When an O atom (bonded to 2 In and 1 Ga; 3.28 Å from the defect) at an O vacancy holding one H (charge -1; as H on metal; the missing O was bonded to 3 In; nearest metals In at 1.9 Å, In at 1.9 Å, In at 2.0 Å, Zn at 2.9 Å and Ga at 3.5 Å) in a-InGaZnO₄ obtained at a quenching rate of 3 K ps⁻¹ is calculated with DFT (r2SCAN) (remark: such values missed their lab check; a learned potential made the glass; metals trap two of the electrons, and in HSE06 such forms are almost never as stable as charge +1; includes a lasting rearrangement of the glass), the ¹⁷O NMR quadrupolar coupling parameter C_Q is 5.28 MHz and the EFG asymmetry parameter η is 0.56.
When gaseous TiCl(NH2)2 (name: diamidochlorotitanium) is calculated with PBE0-D3(BJ)//ωB97X-D3(BJ) (remark: not checked against measurements; a ground state's spin is unsure), the adiabatic electron affinity (AEA) is 0.52 eV and the negative-ion vertical detachment energy is 1.01 eV.
When the first intermediate in the aqueous cleavage of the Ge-H bond of GeF3-H by HF (3 further explicit waters, etchant at 1 mol/L, associative path; at this point: adduct) is calculated with ωB97M-V/SMD//B3LYP-D4, the Ge-H Wiberg bond order (bond to the leaving group) is 0.87, the partial charge on the central Ge from IAO population analysis is 1.63 e, the IAO charge on the leaving H is -0.09 e and the new-bond Ge–O Wiberg index is 0.38.
When AlH₃I(a) → AlH₃(a) + I(a) on the Cu(111) facet is calculated with rev-vdW-DF2 (remark: this method missed its lab check; a bond is so stretched that an adsorbate may be little more than its pieces), the Ea from the adsorbed reactant is 0.13 eV.
When the Oᵢ–V(Ge) pair in Ge (germanium) (at the measured lattice, charge -1, spin 1/2, about Cs symmetry, nucleus: Ge with 3 Ge at 2.46 to 2.55 Å, 3.19 Å from the atom with the most spin) is calculated with DD-PBE0 on HSE06 geometries (remark: probably depends on the cell's size; sensitive to the k-mesh), the site spin magnetisation (Voronoi-cell integration) is 0.149 electrons.
We ran ωB97M-V//r2SCAN+rVV10 on the reaction Al* + 3 F* → Al vacancy + AlF3(g) at a top Al atom (originally bonded to 5 F) on α-AlF₃, (11-20) surface (1.39 nm² surface cell) (remark: not checked against measurements) and found that its energy cost of releasing the etch product from the surface into the gas phase is 4.06 eV.
We ran DD-RSH-CAM on Si on Al's site in YAG (Y3Al5O12) [Ia-3d] (on the 24d site with 4 O neighbours at a mean 1.77 Å) (remark: the host's gap may be too wide; this method missed its lab check) and found that its charge-state transition level (0/+) referenced to the VBM is 7.27 eV and its donor ionization energy (0/+) is 0.81 eV.
When the Hᵢ–V(Ga) pair in GaN (gallium nitride) (spin magnetic moments of 2 and 1 μB in charge states 0 and -1, respectively) is calculated with DFT (r2SCAN) (remark: the spin is unsure; such values missed their lab check), the Franck–Condon energy EFC in final charge state 0, from the ground-state geometry of initial charge state -1 is 0.35 eV, the Huang–Rhys S of the final charge state 0 after a vertical transition at the geometry of charge state -1 is 10, the effective mode energy in charge state 0, one-dimensional 0/-1 configuration coordinate is 24 meV, the Franck–Condon energy EFC in final charge state -1, from the ground-state geometry of initial charge state 0 is 0.36 eV, the Huang–Rhys S of the final charge state -1 after a vertical transition at the geometry of charge state 0 is 8.2 and the effective mode energy in charge state -1, one-dimensional 0/-1 configuration coordinate is 33 meV.
We ran B2GP-PLYP-D3(BJ)//ωB97X-D3(BJ) on dissociative ionization of gaseous ZnFI into ZnF + I⁺ + 2 e⁻ by electron impact (remark: not checked against measurements) and found that its thermochemical threshold Eth(0 K) is 13.48 eV.
We ran hybrid DFT (HSE06) on the point defect Ptᵢ in α-quartz silica [P3₂21] (charge -1, spin 1/2, about C1 symmetry, nucleus: O with 2 Si at 1.61 Å, 2.81 Å from the atom with the most spin) (remark: this charge is never the stable one) and found that its p-orbital spin population in the atom's PAW sphere is 0.004 electrons.
We ran rev-vdW-DF2 with spin-orbit coupling on monolayer GaSe-type AlS on a polar monolayer of α-In2Se3 (2×2 on √3×√3 cells, rotated by 30°, the polar layer strained to fit, the polar layer's dipole towards GaSe-type AlS, which lies on its fourfold side) (remark: not checked against measurements) and found that its conduction band offset (GaSe-type AlS's edge minus the polar layer's) is 0.294 eV and its conduction band edge of GaSe-type AlS relative to the vacuum below the polar layer is -5.498 eV.
We ran DD-PBE0 on HSE06 geometries on the point defect V(Hf) in HfSiO₄ (hafnium silicate) [I4₁/amd] (charge +1, spin 1/2, about C1 symmetry, nucleus: Si with 4 O at 1.60 to 1.70 Å, 1.7 Å from the atom with the most spin) (remark: the state is in doubt; the isotropic part lacks core polarization) and found that its isotropic hyperfine constant a(²⁹Si) is 31.8 MHz and its axial spin-dipolar term b of the ²⁹Si A-tensor (A∥ = a_iso + 2b) is -0.98 MHz.